DFT results

When ordered Hg0.5Cd0.5O in C2/m, #12 is calculated with r2SCAN+rVV10, the G is 23 GPa and the Young modulus is 62 GPa. When Ti4Ni4Si7 in I4/mmm, #139 is calculated with r2SCAN, the net magnetic moment μ is 0.0 μB/atom.